Computed values

We ran TASK on r2SCAN geometries on α-Ga2O3 (R-3c) with 1.56 % of the Ga atoms substituted by Ti, i.e. 6.5×10²⁰ Ti per cm³ (periodic neutral doping, host r2SCAN lattice, site symmetry 1, without spin-orbit coupling) (remark: not checked against measurements; another form is close in energy, and other methods may prefer it) and found that its mean energy of the 2nd-lowest spin-majority Ti d-like level in the CB above the VB edge is 7.09 eV, its lowest energy of the second-lowest majority-spin Ti d-like level lying in the conduction band, measured from the valence-band maximum is 7.06 eV, its top of the second-lowest majority-spin Ti d level in the conduction band above the valence band edge is 7.12 eV, its filling of the second-lowest majority-spin Ti d level in the conduction band is 0.0 % and its fraction of the second-lowest majority-spin Ti d conduction-band state localized on Ti is 62 %.